[rev-vdW-DF2] Cd3Hg3Se2TeS3 (space group Cm) (remark: doubtful: it includes the strain energy of another functional's geometry): mixing energy relative to Cd3Hg3Se2Te4 and Cd3Hg3Se2S4 in the Cm structure = 15.00 meV/atom